Task: estimate the WC result for L21 TiFe2Al.
Answer: N(E) within ~0.2 eV of E_F 0.898 states/eV per atom, average Fermi velocity 2.121 10⁵ m/s, spin polarization around the Fermi energy -74.70 % and largest atomic spin magnetic moment 0.569 μ_B

Task: estimate the LDA result for tetragonal Mg4LaAl3 (P4/mmm).
Answer: N(E) within ~0.2 eV of E_F 0.388 states/eV per atom

Q: What does HSE12s+SOC give for orthorhombic Au2GeSe3 (Imm2)?
A: The N(E) within ~0.2 eV of E_F is 0.124 states/eV per atom.

Task: estimate the HISS+SOC result for orthorhombic WPt (Pmma).
Answer: N(E) within ~0.2 eV of E_F 0.322 states/eV per atom and average Fermi velocity 6.541 10⁵ m/s

Q: What does vdW-DF-cx give for tetragonal CuNi2Co3 (P4/mmm) (at the lattice parameters of PtNi2Co3)?
A: The N(E) within ~0.2 eV of E_F is 1.327 states/eV per atom, the spin polarization around the Fermi energy is -76.79 % and the largest atomic spin magnetic moment is 1.742 μ_B.

Q: What does r²SCAN give for trigonal Pt2CuB (P-3m1)?
A: The N(E) within ~0.2 eV of E_F is 0.197 states/eV per atom, the average Fermi velocity is 7.683 10⁵ m/s, the G_H is 40.54 GPa, the Hill-averaged Young's modulus is 113.7 GPa, the second-order elastic constant C11 is 233.2 GPa and the second-order elastic constant C12 is 160.5 GPa.

Task: estimate the r²SCAN result for B2 LuZn (Pm-3m).
Answer: N(E) within ~0.2 eV of E_F 0.638 states/eV per atom and average Fermi velocity 5.368 10⁵ m/s

Q: What does PBEsol give for orthorhombic palladium monosilicide (under uniaxial strain of -2.4% in the [001] direction)?
A: The N(E) within ~0.2 eV of E_F is 0.263 states/eV per atom, the E_strained − E_unstrained is 2.983 meV atom⁻¹ and the σ (uniaxial, tension positive) is -2.737 GPa.

Task: estimate the r²SCAN result for V5Mo (C2/m).
Answer: N(E) within ~0.2 eV of E_F 1.377 states/eV per atom

Q: What does mBEEF give for trigonal Hf2ZrSe2Te4 (P3m1) (+1.6% strain along [11-20], no Poisson relaxation)?
A: The N(E) within ~0.2 eV of E_F is 0.143 states/eV per atom.

Q: What does PBEsol give for cubic TiTaNbIr (F-43m)?
A: The N(E) within ~0.2 eV of E_F is 0.737 states/eV per atom and the average Fermi velocity is 3.722 10⁵ m/s.

Task: estimate the LDA result for tetragonal Ti3MnFe2 (P4/mmm) (P = 4 GPa).
Answer: N(E) within ~0.2 eV of E_F 0.747 states/eV per atom and largest atomic spin magnetic moment 0.001 μ_B

Q: What does PBEsol give for monoclinic Cu3Sn2 (C2/m)?
A: The N(E) within ~0.2 eV of E_F is 0.305 states/eV per atom, the direction-averaged Drude plasma frequency is 7.666 eV and the product of resistivity and electron mean free path, averaged over directions is 9.605 10⁻¹⁶ Ω m².

Task: estimate the MS0 result for tetragonal WNi3Mg2 (P4/mmm).
Answer: N(E) within ~0.2 eV of E_F 0.561 states/eV per atom

Task: estimate the LDA result for tetragonal LaFe2C2 (I4/mmm) (ε_biax = +3% in the (001) plane).
Answer: N(E) within ~0.2 eV of E_F 0.578 states/eV per atom

Q: What does LDA (VWN) give for tetragonal Pt3Pd (I4/mmm)?
A: The N(E) within ~0.2 eV of E_F is 1.849 states/eV per atom and the average Fermi velocity is 3.125 10⁵ m/s.